1. Nb2TaSi2 [P4/mbm, no. 127], (100) face, 13.4 Å film: r2SCAN electron work function 4.3 eV
2. MnTi2Te6, atomically thin sheet: r2SCAN electron work function 5.0 eV